PET-MAD-S 1.6 (machine-learned potential) gives Hf on the Zr site (site 3 of 3) in Al<sub>2</sub>Zr<sub>5</sub>C<sub>3</sub> in C2/m (1 out of 15) a ΔE<sub>sub</sub> of -0.05 eV. WC predicts that Pt2Mo-type Ni<sub>2</sub>V (-0.5% biaxial strain in the (100) plane) has a mean density of states in a window of roughly ±0.4 eV centred on E<sub>F</sub> of 0.857 states/eV per atom. PBEsol gives hcp Ru a mean density of states in a window of roughly ±0.2 eV centred on E<sub>F</sub> of 0.788 states/eV per atom. PBEsol predicts that Hg on the Al site in Al<sub>2</sub>GaInPAs<sub>3</sub> in Amm2 (1 out of 8) has a lattice parameter a of 4.052 Å, a b of 8.131 Å, a lattice parameter c of 11.49 Å, an average distance from the dopant site to its 4 nearest neighbors of 2.581 Å and a relative change in volume per atom of 0.983 %.